First-principles data

formula	symmetry	method	Debye temperature Θ_D from the average sound velocity [K]
orthorhombic PtSb2Sr	No. 65	HSE06	194.0
orthorhombic InNbO4 (indium orthoniobate)	No. 65	PBEsol	512.7
rhombohedral BaCdMgPd	No. 160	HSE06	170.9
rhombohedral C2CsS6Sc	No. 148	PBEsol	208.2
monoclinic Al5As3P2	No. 5	SevenNet-0 (machine-learned potential)	404.6
monoclinic Br4Cs2Pb	No. 12	PBEsol	126.0
rhombohedral AgAsBa2	No. 166	r2SCAN	155.9
BaSrZnAl	R3m	PBEsol	154.2
rhombohedral In3Mg2Ru	No. 166	HSE06	280.7
Cs2LiAgThO4	Cm	PBEsol	228.3
orthorhombic Al2InNP2	No. 44	PET-OMat-S+D3(BJ) (machine-learned potential)	457.7
Bi4O4TeS	Cmmm	MACE-MPA-0 (machine-learned potential)	188.6
AuCu2VSe4	P-42m	PBEsol	211.8
tetragonal Cu4HfTe4	No. 121	PBEsol	232.0
Zn4STe3	P3m1	PBEsol	238.5
rhombohedral O12Sb6W	No. 148	PBEsol	219.4